At the PET-OMAD-S (machine-learned potential) level, RbBeCl₃(010) [Cmc2₁] (13.7 Å film) shows a surface energy σ of 0.09 J m⁻².